| Crystal | System | Theory | Remark | Trap energy ET − EV for the +2/+1 transition, with respect to the a-ZrO2 valence band [eV] |
|---|---|---|---|---|
| an O vacancy near the interface of amorphous ZrO2 on amorphous SiO2 | 4.7 Å into the amorphous ZrO2 from interface 2, at a site bonded to 2 Zr | HISS | one site in one model; a metastable level in HSE06; the glass itself may hold the carrier; includes a wider rearrangement of the stack; not converged with the cell's size; an unsure charge correction; a lower structure may be missing; the same calculation in HSE06 missed its lab check | 5.10 |